Computed values

## palladium(II) bromide (PdBr2) [Pnma]
perturbation theory (r2SCAN) results
electronic permittivity, as AMSET was given it: 5.0

## LaSiP2F [Pca21]
r2SCAN meta-GGA results
net moment: 0.00 μB per atom

## strontium silver oxide (Sr2AgO3) [Immm]
r2SCAN meta-GGA results
resistivity at 300 K of a square wire 8 nm wide in r2SCAN: 14.0 μΩ cm

## tetragonal lead tellurite, temperature: 300
Boltzmann equation in r2SCAN results
mean lattice thermal conductivity in r2SCAN at 300 K: 0.74 W/(m K)
lattice thermal conductivity in its worst direction at 300 K by the Boltzmann equation in r2SCAN: 0.72 W/(m K)
ratio of the best direction's lattice thermal conductivity to the worst's at 300 K by the Boltzmann equation in r2SCAN: 1.08
mean width of the phonons, as a share of their frequency, at 300 K by the Boltzmann equation in r2SCAN: 6.60 %
share of the lattice thermal conductivity that is tunnelling between modes at 300 K by the Boltzmann equation in r2SCAN: 39.41 %

## magnesium tantalum vanadium oxide (Mg2Ta2V2O9) [P-3c1]
HSE06 hybrid DFT results
computed band gap: 2.48 eV

## AgAlGeO4 [I-4]
r2SCAN+rVV10 results
volume: 14.0 Å³ per atom

## Li3Cr(PO4)2 [C2/m]
Boltzmann equation in r2SCAN+U results
share of the lattice thermal conductivity that is tunnelling between modes at 300 K by the Boltzmann equation in r2SCAN+U: 11.49 %
mean width of the phonons, as a share of their frequency, at 300 K by the Boltzmann equation in r2SCAN+U: 5.30 %

## gallium aluminum antimonide (Ga3AlSb4) [I-42m]
G₀W₀@r2SCAN results
computed band gap by G0W0 to which the spectrum is moved: 1.14 eV
computed band gap by G0W0: 1.14 eV

## calcium titanium oxide (CaTi2O4) [Cmcm]
r2SCAN meta-GGA results
energy of formation: -3.23 eV per atom

## mercury vanadium oxide (Hg3V2O6) [P2_1/c]
r2SCAN meta-GGA results
shear modulus: 15 GPa
Young's modulus: 39 GPa

## Ca7Sn2Bi2 [R-3m], temperature: 900, bands: hse06, doping: 19
Boltzmann transport in two models of scattering (r2SCAN's bands fitted to HSE06's, with spin-orbit coupling) results
two-signed Seebeck coefficient at 900 K: 33 μV/K

## strontium gallium oxide (SrGaO3) [Pm-3m]
r2SCAN meta-GGA results
energy of formation: -2.19 eV per atom